First-principles data

At the PBE level, a neutral calcium-on-copper antisite (site 1 of 3) in ordered Sr₀.₅Ca₀.₅Cu₅ (P6/mmm) (supercell of 36 atoms) shows a density of states within about 0.4 eV of the Fermi level of 0.415 states/eV per atom.